DFT results

normal O site near the interface of an amorphous SiO₂ film on amorphous InGaZnO₄ (model 2), 1.7 Å into the amorphous SiO2 from interface 1, total charge +1, reaction: O-H → H on another O, sought towards the channel's middle | hybrid DFT (HSE06) (remark: one path at one site in one model; not checked against measurements) | energy of the transition state relative to the final state: 1.18 eV
wurtzite AlN with Zn on 8.33% of the cation sites and O on 8.33% of the anion sites, stress-free, one quasi-random Al44Zn4N44O4 cell, lowest unconstrained path found for polarization reversal in 48 formula units | r²SCAN+rVV10 | V/N_cation at the transition state: 21.35 Å^3 | c/a ratio at the saddle point: 1.617 | theoretical band gap (at the transition state): 3.81 eV
GaN:Mg (P6₃mc) with [Mg] = 6.1×10²⁰ cm⁻³ (1.39% of Ga sites), neutral dopants arranged periodically, fixed undoped r2SCAN cell, without spin-orbit interaction | LAK on r²SCAN geometries (remark: not checked against measurements) | ε_v − ε_F for the undoped host with a jellium background at matched hole concentration: 0.103 eV
missing oxygen atom in a low-density amorphous InGaZnO₄ network of 5.24 g/cm³, 168-atom model no. 7 | r²SCAN + transition-state theory (remark: a learned potential made the glass; not checked against measurements; corrected for the glass's own relaxation; a lower path may be missing) | log10 of the defect diffusion coefficient in cm²/s for charge state +2 at 100 °C: -20.3 | log10 of the defect diffusion coefficient in cm²/s for charge state +2 at 200 °C: -16.1 | log10 of the defect diffusion coefficient in cm²/s for charge state +2 at 300 °C: -13.3 | log10 of the defect diffusion coefficient in cm²/s for charge state +2 at 400 °C: -11.4
dissociative electron capture by gaseous SbCl₃(OH₂) to give SbCl₂(OH₂) + Cl⁻ | PBE0-D3(BJ)//ωB97X-D3(BJ) (remark: not checked against measurements) | thermodynamic energy threshold E_thr at 0 K: -0.09 eV
amorphous Al₂O₃ surface bearing 7.2 OH groups per nm², reaction [C4H9O3P]H* + HfCl4 → [C4H9O3P]HfCl3* + HCl at a full inhibitor layer of butylphosphonic acid (bound by BuPO3H2 + OH* → PC4H10O3* + H2O; 5.4 per nm²), less one molecule per cell,, slab cell with a surface area of 1.11 nm² | r²SCAN+rVV10 (remark: not checked against measurements; a chelated product may be lower; one patch of a glass that a learned potential made; the reference layer relaxed to a lower form; the slab has a lower form) | reaction energy from the separated reactants to the adsorbed products: -0.32 eV | ΔE_r for non-interacting reactants going to non-interacting products: -0.16 eV
Si-face 4H-SiC(0001) with 1 ML of H in on-top sites, O atom (in OH; bonded to H, and to Si of the surface; donating an H bond to O) of reacted O2 (split into 2 × OH (with H from the slab, on Si)), coverage = 1.02/nm2 | PBEsol ΔSCF on r²SCAN+rVV10 geometries (remark: not checked against measurements; other products may be lower) | E_B(O 1s) − E_B(O 1s of O bonded to 2 H in gas-phase H₂O): -2.94 eV
LiF(100) facet, reaction Li(OCH3)* → Li vacancy + Li(OCH3)(g) at a top Li atom (originally bonded to 5 F), A = 1.18 nm² per surface cell | rev-vdW-DF2//r²SCAN+rVV10 (remark: not checked against measurements) | E_des of the etch product: 3.47 eV
reaction TiBr4(g) + 10/3 SiH3CH3(g) → TiSi2(s) + 4/3 SiBr3CH3(g) + 4 H2(g) + 2 CH4(g) | RPBE//rev-vdW-DF2 (remark: this method missed its lab check, putting depositions too far uphill) | reaction energy from total electronic energies: -0.37 eV | Δ_rG at 200 °C, p_i = 1 bar for every gas: -1.64 eV | Δ_rG at 300 °C, p_i = 1 bar for every gas: -1.90 eV | Δ_rG at 400 °C, p_i = 1 bar for every gas: -2.16 eV
polar orthorhombic (Pca21) Hf0.5Zr0.5O2 with Y on 6.25% of the cation sites and compensating vacancies on 1.56% of the O sites, (111) film at 0% biaxial strain, one quasi-random Hf15Zr15Y2O63 cell, lowest unconstrained path found for polarization reversal in 32 formula units | DFT (r2SCAN) (remark: not checked against measurements) | polarisation switching barrier: 41.4 meV per formula unit
phenol adsorbed on bare NiAl(110), adsorbed as the whole molecule, 1.08 per square nanometre | r²SCAN+rVV10 in VASP (remark: this method missed its lab check) | ΔE_ads (negative means binding): -0.78 eV
[VF₇]²⁻(aq), pentagonal dipyramidal, spin singlet | ωB97M-V/SMD//B3LYP-D4 with no outer waters | IAO-derived charge on the vanadium atom: 1.80 e | average IAO charge per F ligand: -0.54 e